Within LDA, Zr3S2Se2Te2 (P-3m1) (+1% biaxial strain in the (0001) plane) is found to have a density of states within about 0.2 eV of the Fermi energy of 0.208 states/eV per atom.
monoclinic La2Co2CSi2 (C2/m) was studied in r2SCAN, where its density of states within about 0.2 eV of the Fermi energy equals 0.578 states/eV per atom.
Within MS-B86bl, rhombohedral Ru6Co (R-3m) (at 1.5 GPa) is found to have a density of states within about 0.2 eV of the Fermi energy of 1.207 states/eV per atom, a spin polarization P close to the Fermi level of 17.51 % and a maximum local spin moment of 1.443 μB.
rhombohedral CaYB2S6 (R-3) (at 1.5 GPa) was studied in r2SCAN, where its density of states within about 0.2 eV of the Fermi energy equals 0.696 states/eV per atom.
rhombohedral Ta3Ru4Zn (R-3m) was studied in PBEsol, where its density of states within about 0.2 eV of the Fermi energy equals 0.535 states/eV per atom, its Voigt–Reuss–Hill shear modulus equals 103.8 GPa, its Young's modulus (Voigt–Reuss–Hill average) equals 275.1 GPa, its elastic constant C11 equals 408.4 GPa, its elastic constant C12 equals 188.7 GPa and its elastic constant C13 equals 187.9 GPa.
rhombohedral Ti2InN (R3m) (-3% biaxial strain in the (11-20) plane) was studied in LDA, where its density of states within about 0.2 eV of the Fermi energy equals 0.555 states/eV per atom and its average Fermi velocity equals 2.694 10⁵ m/s.
RuCoPtAl (F-43m) was studied in WC, where its density of states within about 0.2 eV of the Fermi energy equals 0.969 states/eV per atom, its average Fermi velocity equals 1.760 10⁵ m/s, its spin polarization P close to the Fermi level equals 16.13 % and its maximum local spin moment equals 1.196 μB.
hexagonal CaTl2Bi2 (P63/mmc) was studied in WC, where its density of states within about 0.2 eV of the Fermi energy equals 0.305 states/eV per atom.